Computed values

TiN (100), bare, reaction Mo(PhEt)2 → C16H19Mo* + H* (by C-H scission, on the surface's metal atoms; Mo(PhEt)2 = bis(ethylbenzene)molybdenum) at a full inhibitor layer of ethanol (bound by EtOH → C2H5O* + ½ H2; 6.7 per nm²), 1.78 nm² cell, gas at 10 Pa by transition-state theory on optB88-vdW//r²SCAN+rVV10 (remark: not checked against measurements; no saddle was found; the products lie above the transition state; with estimated vibrations) => base-10 logarithm of the reactive sticking coefficient, 250 °C -22.1